Simulation summary

Calculations on GaN in the flat-layer P6_3/mmc-type hexagonal structure (planarity imposed), 29.2% of cation sites occupied by Sc (zero stress, one Ga34Sc14N48 special quasirandom structure (SQS)) with HSE06 on r²SCAN+rVV10 geometries (remark: not checked against measurements) yield a valence-band maximum relative to that of the wurtzite phase, aligned at the anions of 0.85 eV and a conduction band minimum relative to that of the wurtzite phase, anion-aligned of -0.03 eV.
With HSE06 on r²SCAN+rVV10 geometries, we obtain for Ge-doped layered hexagonal AlN with charge-compensating cation vacancies (Ge on 12.5%, vacancies on 4.17% of cation sites), layers held flat (zero stress, one Al40Ge6N48 special quasirandom structure (SQS)) (remark: not checked against measurements) a valence-band maximum relative to that of the wurtzite phase, aligned at the anions of -0.24 eV and a conduction band minimum relative to that of the wurtzite phase, anion-aligned of -0.06 eV.
With HSE06 on r²SCAN+rVV10 geometries, we obtain for layered hexagonal GaN co-doped with 12.5 cat% Zn and 12.5 cat% Hf, held flat (zero stress, one Ga36Zn6Hf6N48 special quasirandom structure (SQS)) (remark: not checked against measurements) a valence-band maximum relative to that of the wurtzite phase, aligned at the anions of 0.38 eV and a conduction band minimum relative to that of the wurtzite phase, anion-aligned of 0.03 eV.
Calculations on rock salt-type GaN:Zn,Si (16.7% Zn, 16.7% Si, relative to all cations) (zero stress, one Ga32Zn8Si8N48 special quasirandom structure (SQS)) with HSE06 on r²SCAN+rVV10 geometries (remark: not checked against measurements) yield a valence-band maximum relative to that of the wurtzite phase, aligned at the anions of -0.05 eV and a conduction band minimum relative to that of the wurtzite phase, anion-aligned of -0.87 eV.
With HSE06 on r²SCAN+rVV10 geometries, we obtain for rock salt Ga0.75Sc0.25N with Gd on 12.5% of the cation sites (stress-free, one quasi-random Ga30Sc12Gd6N48 cell) (remark: not checked against measurements; 4f levels left out) a valence-band maximum relative to that of the wurtzite phase, aligned at the anions of 0.62 eV and a conduction band minimum relative to that of the wurtzite phase, anion-aligned of -0.13 eV.
With HSE06 on r²SCAN+rVV10 geometries, we obtain for rock-salt Al0.75Sc0.25N with 18.8% Ge substitution and 6.25% compensating cation vacancies (both per cation site) (zero stress, one Al24Sc12Ge9N48 special quasirandom structure (SQS)) (remark: not checked against measurements) a valence-band maximum relative to that of the wurtzite phase, aligned at the anions of 0.23 eV and a conduction band minimum relative to that of the wurtzite phase, anion-aligned of -0.45 eV.
Calculations on Al0.83Sc0.17N in the flat-layer P6_3/mmc-type hexagonal structure (planarity imposed), 8.33% of cation sites occupied by Lu (zero stress, one Al36Sc8Lu4N48 special quasirandom structure (SQS)) with HSE06 on r²SCAN+rVV10 geometries (remark: not checked against measurements) yield a valence-band maximum relative to that of the wurtzite phase, aligned at the anions of 1.36 eV and a conduction band minimum relative to that of the wurtzite phase, anion-aligned of -0.44 eV.
Calculations on Mg-Hf codoped zincblende AlN with 16.7% and 16.7% of the cations replaced, respectively (zero stress, one Al32Mg8Hf8N48 special quasirandom structure (SQS)) with HSE06 on r²SCAN+rVV10 geometries (remark: not checked against measurements) yield a valence-band maximum relative to that of the wurtzite phase, aligned at the anions of -0.38 eV and a conduction band minimum relative to that of the wurtzite phase, anion-aligned of -0.60 eV.
Calculations on zinc blende AlN doped with 66.7% Ga on the cation sites (zero stress, one Ga32Al16N48 special quasirandom structure (SQS)) with HSE06 on r²SCAN+rVV10 geometries (remark: not checked against measurements) yield a valence-band maximum relative to that of the wurtzite phase, aligned at the anions of -0.01 eV and a conduction band minimum relative to that of the wurtzite phase, anion-aligned of -0.20 eV.
Calculations on zinc blende Al0.75Sc0.25N with Zn on 12.5% of the cation sites and compensating vacancies on 4.17% of the N sites (stress-free, one quasi-random Al30Sc12Zn6N46 cell) with HSE06 on r²SCAN+rVV10 geometries (remark: not checked against measurements) yield a valence-band maximum relative to that of the wurtzite phase, aligned at the anions of -0.12 eV and a conduction band minimum relative to that of the wurtzite phase, anion-aligned of -0.43 eV.
Calculations on Al0.67Sc0.33N in the flat-layer P6_3/mmc-type hexagonal structure (planarity imposed), 16.7% of cation sites occupied by B (zero stress, one Al24Sc16B8N48 special quasirandom structure (SQS)) with HSE06 on r²SCAN+rVV10 geometries (remark: not checked against measurements) yield a valence-band maximum relative to that of the wurtzite phase, aligned at the anions of 0.75 eV and a conduction band minimum relative to that of the wurtzite phase, anion-aligned of -0.26 eV.
Calculations on GaN in the flat-layer P6_3/mmc-type hexagonal structure (planarity imposed), 12.5% of cation sites occupied by Sc (zero stress, one Ga42Sc6N48 special quasirandom structure (SQS)) with HSE06 on r²SCAN+rVV10 geometries (remark: not checked against measurements) yield a valence-band maximum relative to that of the wurtzite phase, aligned at the anions of 0.70 eV and a conduction band minimum relative to that of the wurtzite phase, anion-aligned of -0.02 eV.
Calculations on Sc-substituted GaN in the rocksalt structure (Sc cation-site fraction 33.3%) (zero stress, one Ga32Sc16N48 special quasirandom structure (SQS)) with HSE06 on r²SCAN+rVV10 geometries (remark: not checked against measurements) yield a valence-band maximum relative to that of the wurtzite phase, aligned at the anions of 0.66 eV and a conduction band minimum relative to that of the wurtzite phase, anion-aligned of -0.08 eV.
Calculations on Sc-substituted AlN in the rocksalt structure (Sc cation-site fraction 50%) (zero stress, one Al24Sc24N48 special quasirandom structure (SQS)) with HSE06 on r²SCAN+rVV10 geometries (remark: not checked against measurements) yield a valence-band maximum relative to that of the wurtzite phase, aligned at the anions of 1.20 eV and a conduction band minimum relative to that of the wurtzite phase, anion-aligned of -1.31 eV.
Calculations on AlN:Sc (layered hexagonal, planarity enforced, 33.3% of all cation sites, alternate (0001) planes doped) (unstrained Al32Sc16N48 supercell) with HSE06 on r²SCAN+rVV10 geometries (remark: not checked against measurements) yield a valence-band maximum relative to that of the wurtzite phase, aligned at the anions of 1.37 eV and a conduction band minimum relative to that of the wurtzite phase, anion-aligned of -0.05 eV.
Calculations on layered hexagonal (held flat) GaN with Er on 16.7% of the cation sites (stress-free, one quasi-random Ga40Er8N48 cell) with HSE06 on r²SCAN+rVV10 geometries (remark: not checked against measurements; 4f levels left out) yield a valence-band maximum relative to that of the wurtzite phase, aligned at the anions of 0.72 eV and a conduction band minimum relative to that of the wurtzite phase, anion-aligned of -0.12 eV.
With HSE06 on r²SCAN+rVV10 geometries, we obtain for layered hexagonal (held flat) AlN with Sc on 29.2% of the cation sites (stress-free, one quasi-random Al34Sc14N48 cell) (remark: not checked against measurements) a valence-band maximum relative to that of the wurtzite phase, aligned at the anions of 1.36 eV and a conduction band minimum relative to that of the wurtzite phase, anion-aligned of -0.48 eV.
Calculations on zinc blende GaN doped with 50% Er on the cation sites (zero stress, one Ga24Er24N48 special quasirandom structure (SQS)) with HSE06 on r²SCAN+rVV10 geometries (remark: not checked against measurements; 4f levels left out) yield a valence-band maximum relative to that of the wurtzite phase, aligned at the anions of -0.07 eV and a conduction band minimum relative to that of the wurtzite phase, anion-aligned of -0.19 eV.
Calculations on rock salt GaN with Y on 50% of the cation sites (stress-free, one quasi-random Ga24Y24N48 cell) with HSE06 on r²SCAN+rVV10 geometries (remark: not checked against measurements) yield a valence-band maximum relative to that of the wurtzite phase, aligned at the anions of 0.46 eV and a conduction band minimum relative to that of the wurtzite phase, anion-aligned of -0.11 eV.
With HSE06 on r²SCAN+rVV10 geometries, we obtain for zinc blende Al0.75Sc0.25N doped with 12.5% Y on the cation sites (zero stress, one Al30Sc12Y6N48 special quasirandom structure (SQS)) (remark: not checked against measurements) a valence-band maximum relative to that of the wurtzite phase, aligned at the anions of -0.06 eV and a conduction band minimum relative to that of the wurtzite phase, anion-aligned of -0.72 eV.
With HSE06 on r²SCAN+rVV10 geometries, we obtain for Ga0.75Sc0.25N in the flat-layer P6_3/mmc-type hexagonal structure (planarity imposed), 8.33% of cation sites occupied by Al (zero stress, one Ga32Sc12Al4N48 special quasirandom structure (SQS)) (remark: not checked against measurements) a valence-band maximum relative to that of the wurtzite phase, aligned at the anions of 0.86 eV and a conduction band minimum relative to that of the wurtzite phase, anion-aligned of -0.04 eV.
Calculations on layered hexagonal GaN co-doped with 4.17 cat% Li and 8.33 cat% Zr, held flat (zero stress, one Ga42Zr4Li2N48 special quasirandom structure (SQS)) with HSE06 on r²SCAN+rVV10 geometries (remark: not checked against measurements) yield a valence-band maximum relative to that of the wurtzite phase, aligned at the anions of 0.30 eV and a conduction band minimum relative to that of the wurtzite phase, anion-aligned of -0.04 eV.
With HSE06 on r²SCAN+rVV10 geometries, we obtain for rock salt-type AlN:Li,Ti (4.17% Li, 8.33% Ti, relative to all cations) (zero stress, one Al42Ti4Li2N48 special quasirandom structure (SQS)) (remark: not checked against measurements) a valence-band maximum relative to that of the wurtzite phase, aligned at the anions of 0.15 eV and a conduction band minimum relative to that of the wurtzite phase, anion-aligned of -1.05 eV.
Calculations on layered hexagonal (held flat) GaN with Ca on 33.3% of the cation sites and Ta on 16.7% of the cation sites (stress-free, one quasi-random Ga24Ca16Ta8N48 cell) with HSE06 on r²SCAN+rVV10 geometries (remark: not checked against measurements) yield a valence-band maximum relative to that of the wurtzite phase, aligned at the anions of -0.38 eV and a conduction band minimum relative to that of the wurtzite phase, anion-aligned of -0.02 eV.
With HSE06 on r²SCAN+rVV10 geometries, we obtain for zinc blende AlN with Si on 18.8% of the cation sites and compensating vacancies on 6.25% of the cation sites (stress-free, one quasi-random Al36Si9N48 cell) (remark: not checked against measurements) a valence-band maximum relative to that of the wurtzite phase, aligned at the anions of 0.15 eV and a conduction band minimum relative to that of the wurtzite phase, anion-aligned of -1.23 eV.
Calculations on zinc blende ZnO with Li on 4.17% of the cation sites and In on 4.17% of the cation sites (stress-free, one quasi-random Zn44Li2In2O48 cell) with HSE06 on r²SCAN+rVV10 geometries (remark: not checked against measurements) yield a valence-band maximum relative to that of the wurtzite phase, aligned at the anions of 0.12 eV and a conduction band minimum relative to that of the wurtzite phase, anion-aligned of -0.18 eV.
With HSE06 on r²SCAN+rVV10 geometries, we obtain for Al0.83Sc0.17N in the flat-layer P6_3/mmc-type hexagonal structure (planarity imposed), 8.33% of cation sites occupied by Gd (zero stress, one Al36Sc8Gd4N48 special quasirandom structure (SQS)) (remark: not checked against measurements; 4f levels left out) a valence-band maximum relative to that of the wurtzite phase, aligned at the anions of 1.20 eV and a conduction band minimum relative to that of the wurtzite phase, anion-aligned of -0.50 eV.
With HSE06 on r²SCAN+rVV10 geometries, we obtain for zinc blende AlN doped with 4.17% Cr on the cation sites (zero stress, one Al46Cr2N48 special quasirandom structure (SQS)) (remark: not checked against measurements) a valence-band maximum relative to that of the wurtzite phase, aligned at the anions of 0.15 eV and a conduction band minimum relative to that of the wurtzite phase, anion-aligned of -0.40 eV.
With HSE06 on r²SCAN+rVV10 geometries, we obtain for GaN in the flat-layer P6_3/mmc-type hexagonal structure (planarity imposed), 4.17% of cation sites occupied by La (zero stress, one Ga46La2N48 special quasirandom structure (SQS)) (remark: not checked against measurements) a valence-band maximum relative to that of the wurtzite phase, aligned at the anions of 0.51 eV and a conduction band minimum relative to that of the wurtzite phase, anion-aligned of -0.08 eV.
With HSE06 on r²SCAN+rVV10 geometries, we obtain for layered hexagonal ZnO co-doped with 16.7 cat% Li and 16.7 cat% B, held flat (zero stress, one Zn32Li8B8O48 special quasirandom structure (SQS)) (remark: not checked against measurements) a valence-band maximum relative to that of the wurtzite phase, aligned at the anions of 0.09 eV and a conduction band minimum relative to that of the wurtzite phase, anion-aligned of -0.09 eV.
Calculations on Ca-Zr codoped zincblende AlN with 25% and 25% of the cations replaced, respectively (zero stress, one Al24Ca12Zr12N48 special quasirandom structure (SQS)) with HSE06 on r²SCAN+rVV10 geometries (remark: not checked against measurements) yield a valence-band maximum relative to that of the wurtzite phase, aligned at the anions of -0.06 eV and a conduction band minimum relative to that of the wurtzite phase, anion-aligned of -0.19 eV.
With HSE06 on r²SCAN+rVV10 geometries, we obtain for AlN in the flat-layer P6_3/mmc-type hexagonal structure (planarity imposed), 50% of cation sites occupied by In (zero stress, one Al24In24N48 special quasirandom structure (SQS)) (remark: not checked against measurements) a valence-band maximum relative to that of the wurtzite phase, aligned at the anions of 0.46 eV and a conduction band minimum relative to that of the wurtzite phase, anion-aligned of 0.14 eV.